DFT results

When V_O + 2 F near the a-HfO₂/a-In₂O₃ interface (0.6 Å into the amorphous In2O3 from interface 1) is calculated with TASK (remark: one site in one model; a metastable level in HSE06; the glass itself may hold the carrier; involves a charge at which the stack's own anions bond to each other; the same calculation in HSE06 missed its lab check), the transition level above valence band of amorphous In2O3 (+2/+1) is 0.04 eV.